First-principles data

We ran PBEsol ΔSCF on r²SCAN geometries on an O–Be defect pair (O_{C}–Be_{C}) in diamond (carbon) (charge -2, atom: Be with 1 O at 1.59 Å and 3 C at 1.64 to 1.65 Å, part of the defect) (remark: such values missed their lab check, which had only other elements; one k-point can split like atoms by about 0.3 eV) and found that its Be 1s BE shift referenced to the beryllium-on-carbon defect with charge -2 is 1.64 eV.